DFT (r2SCAN) run on AcNiAl in P4/nmm finished: magnetic moment per atom = 0.00 μB/atom
r2SCAN+rVV10 run on Al4BiSb3 in P-43m finished: magnetic moment per atom = 0.00 μB/atom
DFT (r2SCAN) run on Sc5Si3 in P63/mcm finished: magnetic moment per atom = 0.00 μB/atom
DFT (r2SCAN) run on Sc3Ti5SbO16 in C2/m finished: magnetic moment per atom = 0.00 μB/atom
r2SCAN+rVV10 run on half-Heusler ZrPdGe finished: magnetic moment per atom = 0.00 μB/atom
DFT (r2SCAN) run on Sr2LaV2O7 in P21/m finished: magnetic moment per atom = 0.00 μB/atom
DFT (r2SCAN) run on ZrSiP in P4/nmm finished: magnetic moment per atom = 0.00 μB/atom
DFT (r2SCAN) run on Sc3Hf2N5 in I4/mmm finished: magnetic moment per atom = 0.00 μB/atom
DFT (r2SCAN) run on ScMn6Sn6 in P6/mmm (remark: the magnetic order is undecided) finished: magnetic moment per atom = 0.00 μB/atom
HSEsol run on AgCd11Zn4Te15F in Cm finished: magnetic moment per atom = 0.00 μB/atom
r2SCAN+U run on La10Zn6O21 in Ima2 finished: magnetic moment per atom = 0.00 μB/atom
r2SCANh run on CaSn(SO4)3 in R3c finished: magnetic moment per atom = 0.00 μB/atom
DFT (r2SCAN) run on BaSr4Si2Se4 in P21/m finished: magnetic moment per atom = 0.00 μB/atom
DFT (r2SCAN) run on Li2Ag3Zn2AlF12 in I41/a finished: magnetic moment per atom = 0.00 μB/atom
DFT (r2SCAN) run on CsCo3O6 in P63/mcm finished: magnetic moment per atom = 0.00 μB/atom
DFT (r2SCAN) run on Y2AgGaO5 in P-6m2 finished: magnetic moment per atom = 0.00 μB/atom